Computed values

Within a mean-field microkinetic model on optB88-vdW//rev-vdW-DF2 (worse than guessing on published processes), thermal ALD of Rh on Rh(111) from Rh(MeCp)(chd), then N2H4 (doses: 10 Pa for 2 s then 100 Pa for 10 s, with 5 s purges, chd: 1,3-cyclohexadiene) (remark: this model missed its lab check; the model has no sink for the precursor's carbon, so any that stays limits growth; no sign that the precursor is stable) is found to have an upper edge of the ALD window within the scanned range of 50 to 400 °C of 400 °C.